Computed values

According to DD-RSH-CAM, Ba on Al's site in InAl7N8 (Cm) (an ordered alloy, on the 2a site with 4 N neighbours at a mean 1.91 Å) has a nearest-neighbour Ba–N distance, charge state +2 of 2.40 Å, a distance of the Ba atom from the lattice site, charge +2 of 0.10 Å, a nearest-neighbour Ba–N distance, charge state 0 of 2.42 Å, a distance of the Ba atom from the lattice site, charge 0 of 0.15 Å, a nearest-neighbour Ba–N distance, charge state -1 of 2.41 Å and a distance of the Ba atom from the lattice site, charge -1 of 0.11 Å.
According to optB86b-vdW, a two-layer HfSSe on ZrS2 heterostructure in the AbC CaB stacking, with S-Hf-Se sequence from the bottom in the top layer (stacking written from the bottom layer up, anion sites capitalized, lattice mismatch fully accommodated by strain) (remark: not checked against measurements) has an electrostatic potential jump from the vacuum below to the vacuum above of 33.7 mV.
At the rev-vdW-DF2 level, the band of the scissor of OH2 bonded to La (one mode per cell) at the reacting site before the step La-O-H* + HfCl4 → La-O-HfCl3* + HCl (earlier: LaCp3 binds at O-H and loses Cp as CpH, then H2O replaces the grafted group's Cp with OH, releasing CpH (twice)) on (101)-oriented alpha-cristobalite SiO2 with 4.9 Q3 Si-OH surface sites per nm² (simulation cell of 1.6 nm²) (remark: not checked against measurements; other bonds also changed, which the equation doesn't show) shows a per-cell infrared absorption intensity for light polarized normal to the surface of 33 km/mol.
At the r²SCAN level, a vacancy of O next to a vacancy of Zr in HfZrO4 (Pc) (on the O site with 1 Hf + 2 Zr neighbours at a mean 2.11 Å, net spin 0 μB at charge 0 and 1 μB at charge -1) (remark: one charge is never the lowest (negative U); from an extrapolated curve; such values missed their lab check) shows a relaxation energy in charge state 0, from the equilibrium geometry of charge state -1 of 4.59 eV and a mean number of phonons emitted (Huang–Rhys factor) on relaxing in charge state 0 from the charge -1 geometry of 69.
According to rev-vdW-DF2, the band of the bend of OH bonded to two Hf (the 3rd highest in wavenumber of 4 such; 3 modes per cell) at the reacting site after the step O-H* + MoO2Cl2 → O-MoO2Cl* + HCl on hydroxylated monoclinic HfO2(001) slab carrying 7.6 bridging OH groups per square nanometer (simulation cell of 1.1 nm²) (remark: such values missed their lab check in r2SCAN+rVV10; the product may have lower forms) has a mean harmonic wavenumber weighted by IR intensity of 766 cm-1.
According to r²SCAN, the V_Si–O complex in titanium carbosilicide (P63/mmc) (O coordinated by 3 Ti) has a net Bader charge of oxygen of -1.22 e and a QTAIM atomic basin volume of O of 12.4 Å^3.
According to r²SCAN with semicore states, an In atom (bonded to 6 O at 2.12 to 2.36 Å) in amorphous oxide of In and Zn in the atomic ratio 5:1 (pristine structure from quench run 3) (remark: such values missed their lab check, which had only other elements; a learned potential made the glass; the sign means little, as η is near 1) has a ¹¹⁵In NQCC (C_Q) of 105 MHz.
At the r²SCAN+rVV10 level, the clean Nb(110) surface after uptake of 4.3 N atoms/nm² (cell area 0.92 nm²) shows an initial mean Bader charge of surface Nb later bonded to 1 added N of -0.01 e, a final-state mean Bader charge of surface niobium bonded to 1 added N of 0.31 e, an avg. Nb-Nb back bond length, surface before modification, intact bonds, surface Nb with 1 added N of 2.840 Å and a mean bond distance from surface Nb carrying 1 added N to its back-bonded Nb neighbours, intact bonds, after modification of 2.885 Å.
According to r²SCAN+rVV10, the etch step *GaCl2 + HCl(g) → *GaCl2-Cl + H (on 1 N), where Cl is shared with Ga and Ga (HCl splitting its H-Cl bond) on GaN(0001), with three Cl for every four top Ga atoms (1.05 nm² cell) (remark: not checked against measurements; a higher saddle may lie on the way; a lower path may exist; the polar slab has an unscreened field; the saddle covers only a later part of the step; the saddle covers only part of the step) has a reverse reaction barrier of 1.05 eV.
At the r²SCAN on HSE06 geometries level, a vanadium substitutional in cubic diamond (carbon) (charge 0, spin 1/2, about D2d symmetry, nucleus: C with 4 C at 1.54 to 1.56 Å, 2.96 Å from the atom with the most spin, mean of 8 alike) shows a spin-up minus spin-down electron count in the atom's Voronoi cell of 0.001 electrons.
According to optB88-vdW//rev-vdW-DF2, the conversion of adsorbed CH3CH2OH to adsorbed CH3CH2O plus adsorbed hydrogen on Ru(0001) covered beforehand by 1.3 DMPD per nm² (1.59 nm² cell, dmpd: 2,4-dimethylpentadienyl) (remark: the same calculation in rev-vdW-DF2 missed its lab check on clean surfaces' barriers; any barrier to entering the layer is left out) has a transition-state energy referenced to the vapour-phase reactant of -0.11 eV.
At the TASK level, V_Ga near the interface of SiO2 on the polar faces of GaN (GaN (0001) Ga-face against SiO2, interface 1, 0.6 Å into GaN, site bonded to 3 N + 1 O) (remark: one site in one model; a metastable level in HSE06; includes a wider rearrangement of the stack; the carrier is trapped on other atoms nearby; the same calculation in HSE06 missed its lab check) shows a trap energy E_T − E_V for the +1/0 transition, with respect to the GaN valence band of 2.57 eV.
According to HSE06, an O vacancy with 2 N in place of 2 O beside it near the interface of Al2O3 on As-terminated In0.5Ga0.5As(001) (depth 1.0 Å into a-Al2O3 above interface 1, the upper In0.5Ga0.5As(001) face with As termination) (remark: one site in one model; a metastable level; includes a wider rearrangement of the stack; this method missed its lab check) has a trap energy E_T − E_V for the -1/-2 transition, with respect to the In0.5Ga0.5As valence band of 0.06 eV.
According to binary-encounter-Bethe (BEB) theory on G0W0 levels//ωB97X-D3(BJ), gaseous Si(iBu)F2 (name: difluoro(isobutyl)silicon) (remark: not checked against measurements) has a total ionisation cross section σ_ion for 10 eV electrons of 0.110 Å², a total ionisation cross section σ_ion for 12 eV electrons of 0.307 Å², a total ionisation cross section σ_ion for 15 eV electrons of 1.44 Å², a total ionisation cross section σ_ion for 20 eV electrons of 4.69 Å², a total ionisation cross section σ_ion for 30 eV electrons of 10.0 Å² and a total ionisation cross section σ_ion for 50 eV electrons of 14.7 Å².
At the r²SCAN+rVV10 level, the reaction Ge-Se + HF → Ge-F + H-Se of one molecule with one Ge-Se bond in amorphous GeSe2 (at one 2.41 Å bond picked as typical, with the attacked Ge bonded to 4 Se, and the leaving Se to 2 Ge at an angle of 103° to the bond, in the product) (remark: a learned potential made the glass) shows a leaving-group distance d(Ge–Se_lg) at the attacked Ge of 3.99 Å, a d(Ge–F) between the attacked atom and the F from the molecule of 1.80 Å, a separation between the incoming molecule's F and the transferred H of 4.11 Å and a Se···H distance (leaving atom to transferred atom) of 1.48 Å.
At the r²SCAN on r²SCAN+rVV10 geometries level, a Cl atom (bonded to 3 Pt of the surface) of reacted HCl (split into Cl (on Pt) and H (on Pt)) on pristine Pt(111) (coverage = 0.94/nm2) (remark: other products may be lower) shows a Cl Bader charge (ground state) of -0.30 e, a final-state partial charge on Cl from Bader analysis, including the charge of the core hole of 0.03 e and a Bader electrons gained by the adsorbate upon core-hole creation (overestimates the charge transfer) of 0.66.
According to PBEsol ΔSCF on r²SCAN+rVV10 geometries, a surface Ti atom (bonded to 5 N, and to F of the adsorbate; 0.1 Å below the adsorbate-free surface's top heavy atom; one of 4 alike) beside intact adsorbed TaF5 on clean TiN(100) slab (coverage = 0.86/nm2) (remark: its lab check passed, but had no case like this; its calibration, in a metal, may not carry over) has a Ti 2p3/2 binding energy (referenced to the Fermi level, calibrated to one measured line) of 454.85 eV.
At the HSE06 on r²SCAN geometries level, an O atom (neighbours Ga at 1.77 Å (which has 4 O), Ga at 1.90 Å (5 O), Ga at 1.97 Å (6 O); 2.58 Å from the defect) at interstitial H (charge -1; as H on metal; nearest metals Ga at 1.6 Å, Ga at 2.0 Å, Ga at 3.1 Å, Ga at 3.6 Å and Ga at 3.6 Å) in am-Ga2O3 (remark: such values missed their lab check; a learned potential made the glass; usually not the lowest form at this charge) shows a nuclear quadrupole coupling constant C_Q of ¹⁷O of 5.24 MHz and a quadrupole asymmetry parameter η of 0.68.
At the HSE06 ΔSCF on r²SCAN+rVV10 geometries level, a C atom (bonded to 3 H and C; 3.5 Å above the adsorbate-free surface's top heavy atom; one of 3 alike) of intact adsorbed Si(OEt)4 on bare β-Si3N4(0001) (coverage 0.67 per nm²) (remark: its lab check passed, but had no case like this; the surface is metastable, as it has a lower form; partly dissociated, with a bond stretched by over 18%) shows an E_B(C 1s) (adsorbate-free surface E_vac = 0, calibrated to one experimental line) of 290.81 eV.
According to DD-RSH-CAM, K on Zr's site in monoclinic ZrO2 (P21/c) has a (+1/0) defect level above the top of the valence band of 1.89 eV and a donor ionization energy (+1/0) of 4.43 eV.
At the LC-ωPBE-D3(BJ)/SMD//B3LYP-D4 level, the reaction of the F⁻ anion with In(OH)2(H2O)–NHIn(OH)2(H2O) (model compound for InN) that cleaves the In–N linkage in water (plus 3 explicit H2O, etchant conc. 1 M, route beginning with attachment of the incoming group to the metal) (remark: this method missed its lab check; the metal has fewer neighbors than in many solids, so may react far more easily than its film; the metal may hold too few waters; ωB97M-V's barriers on metals are below measured ones; forms with a further bridge, which can be much lower, were left out) shows a Gibbs free energy barrier at 25 °C (largest rise from the reactants or any preceding minimum) of 66.0 kJ/mol and a decadic logarithm of the Eyring–Polanyi rate per bond in s⁻¹ at 25 °C with etchant at 1 mol dm⁻³ of 1.2.
According to PBE0-D4//rev-vdW-DF2, the sublimation 1/2 Ga2(NHtBu)2(NMe2)4(s) → GaC8H22N3(g) (molecular solid in P21/c, primitive cell of 2 formula units, assumed to pack like the corresponding aluminum compound) (remark: the same calculation in rev-vdW-DF2 missed its lab check on differences between like compounds) has a static sublimation energy without vibrational contributions of 160.1 kJ/mol and a subl. enthalpy (298 K, ΔE_static − 2RT approximation) of 155.1 kJ/mol.
According to GGA-PBEsol, a perovskite superlattice with SrZrO3 and BaZrO3 layered parallel to the (111) plane (cation planes per layer: 3 and 1 alternating, stress: 0, space group: P21, axes: pseudocubic, a ≤ b ≤ c) (remark: the same calculation in r2SCAN+rVV10 missed its lab check; the cell is polar, so this may be a frozen ferroelectric's response) has a frequency of the soft mode polarized along a of 113 cm-1, a frequency of the soft mode polarized along b of 127 cm-1, an ω_soft (E ∥ c) of 127 cm-1, a fractional soft-mode contribution to ε_ion along a of 0.22, a soft-mode fraction of the ionic dielectric constant along b of 0.19 and a proportion of the ionic dielectric response along c arising from the soft phonon of 0.19.
According to ωB97X-D3(BJ), gaseous LaCl3(py)⁺ (doublet, cation of: trichloro(pyridine)lanthanum) has a zero-point energy correction of 2.564 eV.